Computed values

We ran r²SCAN on Br at a vacancy trap on the Al sublattice of CoAl (space group Pm-3m) (Br coordinated by 8 Co and 6 Al) (remark: not checked against measurements; run without spin, though r2SCAN would give the crystal moments; the small cell strains the interstitial, raising its energy) and found that its binding energy of interstitial bromine to the vacancy excluding ZPE (positive for attraction) is 7.58 eV and its ZPE-corrected binding energy of interstitial bromine to the vacancy (positive for attraction) is 7.62 eV.